DFT results

hexagonal Y3Au2Ag3 [No. 189] by WC -> DOS within ~0.2 eV of EF 0.589 states/eV per atom
SrRuSb2 [P4/nmm], (100) surface, 8.7 Å film by GGA-PBEsol -> DOS within ~0.2 eV of EF 0.977 states/eV per atom
MgGa5 [C2/m], (100) surface, 9.1 Å film by HSE06 hybrid DFT (remark: doubtful) -> DOS within ~0.2 eV of EF 0.264 states/eV per atom
Zr2Ta2MoC5 [Imm2], (010) surface, 6.8 Å film by r2SCAN meta-GGA -> DOS within ~0.2 eV of EF 0.310 states/eV per atom